Task: estimate the PET-OMat-S+D3(BJ) (machine-learned potential) result for Tl2TeS4 (C2/m) (remark: without LO-TO splitting).
Answer: maximum zone-center phonon frequency (no LO-TO splitting) 299 1/cm

Q: What does PBEsol+DMFT give for orthorhombic LuVPO (Pmma, orthorhombic)?
A: The highest long-lived on-site d-electron moment in the paramagnetic (PM) phase is 2.819 μB and the largest instantaneous d-shell moment m_inst is 2.999 μB.

Q: What does SCAN0 give for stannite Cu2CdSnS4?
A: The theoretical lowest direct bandgap is 2.021 eV.
In experiments on Cu2CdSnS4 (I-42m), the band gap is 1.37 eV.

Q: What does HISS give for orthorhombic PtSeO4 (Cmcm, orthorhombic)?
A: The theoretical lowest direct bandgap is 2.626 eV.

Q: What does SevenNet-0 (machine-learned potential) give for tetragonal Au2In3Sn2 (I4mm, tetragonal) (remark: without LO-TO splitting)?
A: The maximum zone-center phonon frequency (no LO-TO splitting) is 103 1/cm.

Task: estimate the HSE06 result for orthorhombic Y10CdAg (Pmmm, orthorhombic).
Answer: theoretical band gap 0.00 eV

Q: What does PET-OMat-S (machine-learned potential) give for Nb2Mo3N5 (P-6m2) (remark: without LO-TO splitting)?
A: The maximum zone-center phonon frequency (no LO-TO splitting) is 593 1/cm.

Task: estimate the r²SCAN result for rhombohedral Si2C3 (R3m, rhombohedral) (under 2 GPa).
Answer: unit-cell edge length a 2.806 Å, c-axis lattice parameter 40.99 Å, density 3.286 g/cm3 and mean nearest-neighbor separation 1.729 Å

Q: What does PBEsol give for cubic Y3InN (Pm-3m, cubic)?
A: The longitudinal wave speed cL in a polycrystal is 5.551 km/s, the transverse sound velocity vt of the polycrystalline aggregate is 3.392 km/s and the elastic-constant Debye temperature TD is 400.6 K.

Task: estimate the PBEsol result for vacancy-ordered double perovskite Cs2PtCl6 (uniaxial strain ε = -0.8% along [110]).
Answer: strain energy 0.155 meV per atom and axial stress under uniaxial loading (tensile positive) -0.148 GPa

Task: estimate the PET-OMat-S (machine-learned potential) result for orthorhombic HfTi3Mo2Ge4 (Amm2, orthorhombic).
Answer: Hill shear modulus 83.78 GPa, Young's modulus (Voigt–Reuss–Hill average) 212.5 GPa, isotropic Poisson ratio (VRH) 0.268, longitudinal wave speed cL in a polycrystal 5.674 km/s, transverse sound velocity vt of the polycrystalline aggregate 3.194 km/s and elastic-constant Debye temperature TD 417.5 K

Task: estimate the r2SCAN-L result for monoclinic Ti2TaW6 (C2/m, monoclinic).
Answer: DOS near EF (about ±0.2 eV) 0.854 states/eV per atom